Calculated properties

Calculations on BaGa$_{4}$Si$_{3}$ in P4/mmm, no. 123 with r²SCAN yield a density ρ of 5.093 g cm⁻³, an average nearest-neighbor distance ⟨d$_{NN}$⟩ of 2.636 Å, a unit cell dimension a of 4.775 Å, a lattice parameter c of 7.157 Å and a mean distance between the Si site and its first-shell neighbors of 2.640 Å.
With WC, we obtain for ordered Mg$_{0.25}$Cd$_{0.25}$Hg$_{0.5}$S in I-42m, no. 121 (remark: doubtful: it includes the strain energy of another functional's geometry) a ΔE$_{f}$ of -0.6 eV/atom.